compound	system	method	remark	C_Q (e²qQ/h) of ⁶⁷Zn [MHz]
gallium zinc oxide (amorphous, 1 Ga per 2 Zn)	Zn atom (bonded to 3 O; to 4 O without the defect; 2.80 Å from the defect) at an O vacancy holding two H (charge +2; as one H on metal and a hydroxyl; the missing O was bonded to 1 Ga and 3 Zn; nearest metals Ga at 1.7 Å, Zn at 2.3 Å, Zn at 2.8 Å, Zn at 3.0 Å and Zn at 3.4 Å)	LAK on r²SCAN geometries	such values missed their lab check; a learned potential made the glass	49.7
gallium zinc oxide (amorphous, 1 Ga per 5 Zn)	Zn atom (bonded to 4 O; 3.70 Å from the defect) at interstitial H (charge +1; as a hydroxyl; nearest metals Zn at 2.3 Å, Zn at 2.3 Å, Zn at 2.5 Å, Zn at 2.6 Å and Zn at 2.6 Å)	HSE06 on r²SCAN geometries	such values missed their lab check; a learned potential made the glass	20.8